First-principles data

the gas-phase dissociation GaF3(thf)⁺ (in loosely held pieces) → GaF2(thf) + F⁺, thf: tetrahydrofuran / ωB97M-V//ωB97X-D3(BJ) (remark: not checked against measurements) / 0 K dissociation energy 12.66 eV
SiF3⁻ + F dissociation channel of isolated SiF4⁻ / ωB97M-V//ωB97X-D3(BJ) (remark: not checked against measurements; the ion is at best metastable) / 0 K dissociation energy 4.12 eV